Calculations on a bilayer of HfSSe (S-Hf-Se from the bottom) on HfSSe (Se-Hf-S from the bottom) in AcB BcA stacking (sites lettered from the bottom, anions in capitals) with rev-vdW-DF2 (remark: not checked against measurements; sensitive to the choice of valence shells) yield an energy relative to AcB CaB stacking of 60.46 meV per unit cell and a vdW gap d_vdW (atomic plane to atomic plane) of 3.493 Å.
Calculations on interstitial Na at the core of the pure screw threading dislocation with b = [0001] in GaN (space group #186) (b = [0001], line direction [0001], lowest-energy core found, one defect every 10.4 Å along the line) with HSE06 on r²SCAN geometries (remark: the same calculation in r2SCAN missed its lab check in Si) yield a binding energy to the dislocation (positive = attractive) at a Fermi level 1.36 eV above the VBM of 1.71 eV and a binding energy to the dislocation (positive = attractive) at a Fermi level 3.07 eV above the VBM of 3.49 eV.
Calculations on the aqueous cleavage of the Si-N bond of Si(SiH3)3-NHSiH3 (a cluster model of silicon-rich nitride) by acid hydrolysis with H3O⁺ (3 additional explicit water molecules, 1 M etchant, associative mechanism) with ωB97M-V/SMD//B3LYP-D4 (remark: this method missed its lab check; no saddle was found, so a constrained structure stands in for it) yield a relative electronic energy of TS1 (Si–O bond forming, separated reactants = 0) of -20.4 kJ/mol.
With transition-state theory on PBEsol with r²SCAN+rVV10's prefactor, we obtain for a single Sb adatom at an A step (with a square microfacet) of Au(111) (remark: the same calculation in r2SCAN+rVV10 missed its lab check on barriers; the prefactor is assumed, and may be tenfold off) a single-path rate of adatom descent at the step via atomic exchange at 25 °C of 9.6e+10 s⁻¹.
With r2SCAN, we obtain for Mg segregant at the coincidence interface between Ir(111) and β-Si3N4(0001) (site of lowest segregation energy, one solute atom per 1.60 nm², near-coincidence match of 25:3 surface cells, in-plane rotation 30°, misfit accommodated by straining Si3N4 3.2% and 3.2%) (remark: an idealized interface, with no sites tried inside the Si3N4) a distance from the Mg solute to the nearest N atom of 2.10 Å, a distance from the Mg solute to the nearest Si atom of 2.83 Å, a Bader charge of solute Mg of 1.73 e, a Hirshfeld magnetic moment of the Mg solute of 0.00 μ_B and a Mg solute Voronoi volume of 13.9 Å3.
Calculations on one NH3 molecule in Si40O70 model of amorphous SiOₓ with x = 1.75 (at one cell's bottleneck, in a ring of 8 Si and 8 O atoms, centred 2.12 Å from the nearest atom of the undisturbed glass, closest contact H to O 2.26 Å, at the transition state) with r²SCAN+rVV10 (remark: the glass is a bond-switching model) yield a highest harmonic frequency of the guest (host atoms fixed) of 3630 cm^-1, an ω_harm of the guest (2nd highest mode, fixed host) of 3610 cm^-1, a 3rd largest harmonic wavenumber of the guest species with the host immobilized of 3490 cm^-1, a 4th highest harmonic frequency of the guest (host atoms fixed) of 1660 cm^-1, a 5th highest harmonic frequency of the guest (host atoms fixed) of 1630 cm^-1 and a 6th highest harmonic frequency of the guest (host atoms fixed) of 1090 cm^-1.
With RPBE ΔSCF on r²SCAN+rVV10 geometries, we obtain for a C atom (in C3NiO3; bonded to O and Ni) of the adsorbed product of the step Ni(CO)4 → Ni(CO)3* + CO* on bare Ir(111) (coverage 0.98 per nm²) (remark: not checked against measurements; the product may have lower forms) a C 1s BE shift (adsorbate-free surface WF added, ref. C bound to O and Ni in Ni(CO)4 gas) of -2.66 eV.
Calculations on the reaction Sr-O + NH3 → Sr-NH2 + H-O of one molecule with one Sr-O bond in SrTiO3 (amorphous) (for cleavage of one typical Sr–O bond of length 2.5 Å, Sr center bound to 8 O, departing O bound to 1 Ti and 3 Sr, angles at O of 94°, 106° and 114° to the bond) with rev-vdW-DF2 on r²SCAN+rVV10 geometries (remark: the same calculation in r2SCAN+rVV10 missed its lab check on reaction energies; a learned potential made the glass; other bonds change too; the search is unsure in glasses with a metal) yield a reaction energy relative to the gas-phase molecule and the pristine glass (negative = exothermic) of 1.54 eV.
Calculations on the vacancy–Ge complex (V_N–Ge_Al) in 2H-AlN (charge -3, spin 1/2, about Cs symmetry, nucleus: Al with 4 N at 1.81 to 1.94 Å, 3.27 Å from the atom with the most spin, mean of 2 alike) with HSE06 (remark: the isotropic part lacks core polarization) yield an isotropic ²⁷Al HFCC of -4.51 MHz and a ²⁷Al anisotropic hyperfine constant b (A∥ = a + 2b) of 0.22 MHz.
Calculations on an Al-vacancy defect near the interface of pseudomorphically strained Al0.5Ga0.5N on GaN(0001) (1.0 Å inside Al0.5Ga0.5N, measured from interface 2 with the N-polar (000-1) face of GaN, bonded to 4 N) with r2SCAN (remark: one site in one model; one charge is only metastable; the defect moves or rebonds away from this site; a broken-symmetry spin state; the same calculation in HSE06 missed its lab check) yield an E_t − E_v (+2/+1), GaN of -0.29 eV.
With ωB97M-V/C-PCM//B3LYP-D4, we obtain for HF attack on a Ge(SiH3)(OH)2-SiH3 cluster representing SiGe with Ge–Si bond rupture in aqueous medium (with 2 extra water molecules treated explicitly, 1 mol L⁻¹ etchant, direct pathway involving no adduct) (remark: this method missed its lab check; the change with temperature is unreliable; ωB97M-V's barriers for Ge and SiGe are far above those from measured etch rates) a lg(k/s⁻¹) per bond from Eyring theory at 80 °C and c(etchant) = 1 mol/L of -13.9.
With ωB97M-V//ωB97X-D3(BJ), we obtain for the gas-phase dissociative ionization e⁻ + BMe2(NiPr2) → BMe2⁺ + NiPr2 + 2 e⁻ (remark: not checked against measurements) a 0 K thermochemical threshold energy of 11.03 eV.
Calculations on the C–C complex (C_Si–C_Si) in zinc-blende SiC (3C polytype, charge +1, spin 1/2, about Cs symmetry, nucleus: Si with 4 C at 1.88 to 1.92 Å, 4.3 Å from the atom with the most spin) with DD-PBE0 on HSE06 geometries yield a Voronoi spin population of the atom of 0.011 electrons.
With HSE06, we obtain for substitutional tungsten (W_Hf) near the interface in an amorphous HfO2-on-SiO2 stack, both layers amorphous (0.3 Å from interface 2 in a-HfO2, coordinated by 7 O) (remark: one site in one model) an integrated spin density in charge state +2 of 0.00 μ_B, a shortest bond distance from the W atom, to a neighbouring O, charge state +2 of 1.817 Å and an IAO charge of the W atom, charge state +2 of 2.08 e.
Calculations on AlCl3 on Al/Rh-terminated RhAl(110) with 5.9 preadsorbed Cl atoms/nm² (lateral cell area: 1.01 nm²) with rev-vdW-DF2 (remark: an adsorbed state may be short-lived) yield a Bader charge on the adsorbate (net) of -0.23 e, a ΔΦ_ads of 0.30 eV and an upper end of the adsorbate's harmonic vibrational spectrum of 517 cm^-1.
With ωB97M-V/SMD//B3LYP-D4, we obtain for cleavage of Si(C(CH3)3)(OH)2-OSiH3 at its Si-O bond by H3PO4 in water, as a cluster model for a low-k film or a silane monolayer (3 additional explicit water molecules, 1 M etchant, associative mechanism) (remark: this method missed its lab check) an effective activation Gibbs energy at 25 °C (maximum rise above the lowest preceding minimum, reactants included) of 100.6 kJ/mol, a lg(k/s⁻¹) per bond from Eyring theory at 25 °C and c(etchant) = 1 mol/L of -4.8 and a log k_2 (Eyring, per bond, k_2 in M⁻¹ s⁻¹, 25 °C, infinite dilution) of -4.8.
Calculations on an O atom (bonded to 1 Ga and 2 Zn at 1.80 to 1.95 Å) in amorphous Ga-Zn-O with Ga:Zn = 1:2 (defect-free, melt-quenched sample 4) with HSE06 on r²SCAN geometries (remark: such values missed their lab check; a learned potential made the glass) yield a ¹⁷O quadrupolar coupling constant C_Q of 5.10 MHz.
With r²SCAN+rVV10//rev-vdW-DF2, we obtain for Cu(hfac)2 adsorbed on Al/Cu-terminated η2-CuAl(001) (axes b < c < a) (hfac: hexafluoroacetylacetonate) (remark: the same calculation in rev-vdW-DF2 missed its lab check) an E_ads (negative if bound) of -5.44 eV and a formation energy w.r.t. Cu(s) + H2O(g) + CH4(g) + HF(g) + H2(g) of 16.47 eV.
Calculations on interstitial O near the a-ZrO2/a-Al2O3 interface (5.3 Å from interface 1 in a-ZrO2, bonded to 3 Zr for q = +2 and to 3 Zr for q = -2) with HSE06 (remark: one site in one model; the defect moves or rebonds away from this site; its depth differs with its charge; this method missed its lab check) yield an isotropic HFCC (17O) of the atom with the largest spin population, charge state +2 of -44.7 MHz.
Calculations on an O atom (neighbours Ga at 2.10 Å (which has 5 O), In at 2.20 Å (5 O), In at 2.21 Å (5 O), In at 2.21 Å (6 O)) in amorphous In-Ga-O with In:Ga = 3:1 (quenched structure 8, no defects, broadening of 1 eV, energy axis shifted so the ZnO peak matches experiment) with r²SCAN with half a core hole (remark: such values missed their lab check; a learned potential made the glass) yield an oxygen K-edge XAS onset (0.25 Mb cross-section threshold) of 531.93 eV, a centroid energy of the O K-edge absorption spectrum between 528 and 548 eV of 538.40 eV, an O K-edge NEXAFS peak position (1st of 3) of 533.9 eV, an O K-edge absorption peak energy (2nd of 3 peaks) of 536.4 eV and an O K-edge XAS peak energy E_peak (3rd of 3) of 539.4 eV.
Calculations on a C-for-B substitution in cubic BN (M_tot = 1 μ_B at q = 0, M_tot = 0 μ_B at q = -1) with DD-r²SCAN (remark: one charge is never the lowest (negative U); from an extrapolated curve; such barriers missed their lab check, and real ones can be far lower) yield a classical barrier for hole capture at charge state -1 (configuration-coordinate diagram) of 1.45 eV.
With PBEsol, we obtain for perovskite SrTiO3 with 3 Nd for Sr and 3 Al for Ti in 8 formula units (one quasi-random cell, stress-free, space group P1, pseudocubic axes a ≤ b ≤ c, single domain at 0 K and fixed strain) (remark: the same calculation in r2SCAN+rVV10 missed its lab check; the cell is polar, so this may be a frozen ferroelectric's response; omits the quantum motion that keeps real SrTiO3 non-polar) a dielectric constant along b between fields of ±1 MV/cm of 110, a b-axis induced polarization at E = 1 MV/cm (stiffer bias polarity) of 8.53 μC/cm2, a b-axis energy storage density (ESD) at 1 MV/cm in the stiffer sense of 3.70 J/cm³, a field-induced polarization at 1 MV/cm along b in the softer sense of 10.70 μC/cm2 and a b-axis energy storage density (ESD) at 1 MV/cm in the softer sense of 4.63 J/cm³.
With rev-vdW-DF2, we obtain for the band of the Hf-O stretch of OH bonded to Hf (3 modes per cell) on hydroxylated m-HfO2(-111) (2.3 terminal OH and 2.3 μ-OH per nm²) (A_cell = 1.3 nm²) an avg. bond length (stretching bonds) of 2.050 Å.
Calculations on a silicon vacancy close to the Si(111)/Si3N4 interface (4.6 Å from interface 1 into the Si, bonded to 4 Si atoms) with r2SCAN (remark: one site in one model; one charge is only metastable; a nearby site is lower; a lower state of another sort isn't counted; not converged with the cell's size; the same calculation in HSE06 missed its lab check) yield a -1/-2 CTL with respect to the VBM of Si of 1.06 eV.